First-principles data

crystal & symmetry & case & functional & remark & result & lab value \\
\hline
ZrRuCoAl & F-43m, No. 216 & - & vdW-DF2 & - & lowest optical phonon at the zone centre (negative if imaginary) 197.7 cm⁻¹ & - \\
Ba2CuAgCd2S5 & Cm, No. 8 & +0.75% biaxial strain in the (001) plane & TASK & - & theoretical band gap 1.89 eV & - \\
CaPdPtGa2 & I-4m2, No. 119 & - & optB88-vdW & - & density of states within about 0.2 eV of the Fermi level 0.482 states/eV per atom & - \\
Cs2SbOCl5 & I4mm, No. 107 & - & DFT-HSE06 & - & mean electron effective mass 0.76 electron masses & - \\
ordered PdGe0.5Si0.5 & Fm-3m, No. 225 & - & DFT-PBEsol & - & theoretical band gap 0.00 eV & - \\
L12 Ni3Fe & Pm-3m, No. 221 & -1.2% biaxial strain in the (001) plane & DFT-r2SCAN & - & density of states within about 0.2 eV of the Fermi level 0.587 states/eV per atom; mean Fermi velocity 3.886 10⁵ m/s; spin polarisation near the Fermi level -55.25 %; largest spin moment on one atom 3.200 μB; energy relative to the unstrained cell 2.998 meV/atom; mean in-plane stress, positive in tension -3.705 GPa & unstrained Ni3Fe (Cu3Au type, Pm-3m): ordered moment = 2.99 μB (for Fe, ordered state) \\
BaCaMg & I4mm, No. 107 & - & DFT-HSE06 & - & density of states within about 0.2 eV of the Fermi level 0.969 states/eV per atom; mean Fermi velocity 3.249 10⁵ m/s & - \\
TiSiC2 & P63mc & - & DFT-PBEsol & without LO-TO splitting & highest zone-center phonon frequency 790 cm⁻¹ & - \\
Lu2HfO5 & C2/c, No. 15 & - & DFT-r2SCAN & - & lattice constant a 11.44 Å; lattice constant b 5.439 Å; lattice constant c 7.555 Å; density 9.319 g/cm³; mean distance to the nearest neighbour 2.093 Å; β of the conventional cell 112.6 ° & - \\
InGaScAsS3 & Cm, No. 8 & - & DFT-PBEsol & doubtful & mean electronic relative permittivity 7.231; long-wavelength refractive index (mean over directions) 2.689 & - \\
ordered MnAs3.5P0.5 & P1, No. 1 & - & DFT-HSE06 & - & energy of mixing from MnP4 and MnAs4 in the P-1 structure 16.32 meV/atom & - \\
Ag2Zn3Al3 & R32, No. 155 & - & DFT (LDA) & - & formation energy -0.05 eV per atom & - \\
ZnIn2SnP4 & I-42m, No. 121 & - & DFT-HSE06 & - & formation energy -0.29 eV per atom & - \\
Ni4Cu3 & R3, No. 146 & - & DFT-PBEsol & - & transverse speed of sound in a polycrystal 2.969 km/s; elastic Debye temperature 448.9 K & - \\
Sr2ScO3Cl & P4/nmm, No. 129 & +1.5% uniaxial strain along [110] & r2SCAN+D3(BJ)-ATM & - & mean electronic relative permittivity 3.562; long-wavelength refractive index (mean over directions) 1.887 & - \\
KPd2H & Fd-3m, No. 227 & - & DFT-PBEsol & - & shear modulus (Hill average) 19.94 GPa; Young's modulus (Hill average) 54.70 GPa; elastic constant C11 94.16 GPa; elastic constant C12 59.25 GPa; elastic constant C44 21.80 GPa; Poisson's ratio (Hill average) 0.371 & - \\
RuRh2Pt & I-4m2, No. 119 & +1.5% uniaxial strain along [001] & PET-OMat-S (machine-learned potential) & without LO-TO splitting & highest zone-center phonon frequency 197 cm⁻¹ & - \\
In6NPSb4 & Pmm2, No. 25 & - & LAK & - & theoretical band gap 0.00 eV & - \\
anti-CdI2-type Ta2C & - & +1.2% shear strain between [11-20] and [1-100] & rSCAN & doubtful & mean Fermi velocity 4.467 10⁵ m/s & - \\
ordered MgSe0.75Te0.25 & Cm, No. 8 & - & PET-MAD-S 1.6 (machine-learned potential) & - & volume 28.1 Å³ per atom & - \\
Mg4YSc3Ir2 & Amm2, No. 38 & -2.25% biaxial strain in the (010) plane & MS-B86bl & - & density of states within about 0.2 eV of the Fermi level 0.574 states/eV per atom; energy relative to the unstrained cell 5.885 meV/atom; mean in-plane stress, positive in tension -1.846 GPa & - \\
PdIn & Pm-3m & +2.25% uniaxial strain along [111], other dimensions held & LAK & - & density of states within about 0.2 eV of the Fermi level 0.341 states/eV per atom; mean Fermi velocity 10.52 10⁵ m/s; energy relative to the unstrained cell 3.714 meV/atom; uniaxial stress, positive in tension 3.319 GPa & - \\
HfZrGe & P4/nmm, No. 129 & - & DFT-HSE06 & - & theoretical band gap 0.00 eV & - \\
Sc6CoNi3Zn2 & I4mm, No. 107 & +1.6% biaxial strain in the (001) plane, other dimensions held & optB88-vdW & - & theoretical band gap 0.00 eV & - \\
MoSTe & Cm, No. 8 & - & rVV10 & - & lowest optical phonon at the zone centre (negative if imaginary) 75.90 cm⁻¹ & - \\
Sr2PtH4 & I4/mmm, No. 139 & +2% biaxial strain in the (001) plane & SevenNet-l3i5 (machine-learned potential) & - & energy relative to the unstrained cell 3.106 meV/atom; mean in-plane stress, positive in tension 1.597 GPa & - \\
half-Heusler HfIrBi & - & - & N12 & - & bulk modulus 148 GPa & - \\
Ba2Cu & Amm2, No. 38 & - & DFT-r2SCAN & - & density of states within about 0.2 eV of the Fermi level 0.856 states/eV per atom; mean Fermi velocity 3.433 10⁵ m/s; Drude plasma energy (mean over directions) 2.857 eV; resistivity times mean free path, ρλ (mean over directions) 25.89 10⁻¹⁶ Ω m² & - \\
ordered Hg0.4Cd0.6S0.8Se0.2 & R3m, No. 160 & +1% biaxial strain in the (0001) plane & DFT-PBEsol & - & volume 25.9 Å³ per atom & - \\
ordered Cs0.25Na0.25K0.5I & P2/m, No. 10 & - & DFT (LDA) & - & formation energy -1.69 eV per atom & - \\
SrFe2O6 & P-31m, No. 162 & - & DFT-r2SCAN & not the ground state; doubtful & formation energy -1.76 eV per atom & - \\
ordered AlTe0.25Se0.5S0.25 & Pm, No. 6 & - & MACE-MPA-0+D3(BJ) (machine-learned potential) & - & lowest optical phonon at the zone centre (negative if imaginary) 54.30 cm⁻¹ & - \\